First-principles data

Cd3BeTe3Se (space group R3m); r²SCAN+D3(BJ); ΔEf: -0.53 eV atom⁻¹
HfSi (space group Cmcm); optB88-vdW; ΔEf: -0.73 eV atom⁻¹ [experiment: HfSi (Pnma): formation enthalpy -34 kcal/mol (298 K, listed as formation energy)]
CrTi2N (space group R-3m); DFT-r2SCAN; ΔEf: -0.85 eV atom⁻¹
ZnSiO3 (space group R3c); DFT-r2SCAN; ΔEf: -2.26 eV atom⁻¹ [experiment: ZnSiO3 (phase not stated): formation enthalpy -306.95 kcal/mol (298 K)]
B2SiGe3P2 (space group C2); RPA@r²SCAN; ΔEf: -0.09 eV atom⁻¹
RuV2 (space group P-3m1); DFT-HSE06; ΔEf: -0.47 eV atom⁻¹
ZnNiMg2 (space group Fm-3m); optPBE-vdW; ΔEf: -0.15 eV atom⁻¹
RuNi2Ge3 (space group P4/mmm); DFT-r2SCAN; ΔEf: -0.03 eV atom⁻¹
HgZnCd3Se4Te (space group Cm); DFT-PBEsol; ΔEf: -0.47 eV atom⁻¹
AlAgO2 (space group Pna2_1); DFT (LDA) (remark: doubtful: it includes the strain energy of another functional's geometry); ΔEf: -2.05 eV atom⁻¹
NbSc4Te4 (space group C2/m); DFT-HSE06; ΔEf: -0.99 eV atom⁻¹
Hg2Ge2P3As (space group C2); DFT (LDA); ΔEf: 0.01 eV atom⁻¹